First-principles data

- tetragonal Sr2TiRuO6 in P4/mmm: r²SCAN compression modulus 192 GPa
- monoclinic BaMgSiS4 in P21/m: r²SCAN compression modulus 36 GPa
- hexagonal Ti4AlCN2 in P63/mmc: r²SCAN compression modulus 205 GPa
- Hf6CN5 in C2/m: r²SCAN compression modulus 273 GPa